We ran rVV10 on Hf2Zr2SeS4Te3 in Pm (remark: doubtful: the cell and its end members may not have kept one structure) and found that its energy of mixing from Hf2Zr2S5Te3 and Hf2Zr2Se5Te3 in the Pm structure is -0.644 meV/atom.

We ran EAM (force field) on NiAu3 in No. 123 (-1.5% biaxial strain parallel to (001)) and found that its energy relative to the unstrained cell is 1.875 meV/atom and its mean in-plane stress, positive in tension is -1.376 GPa.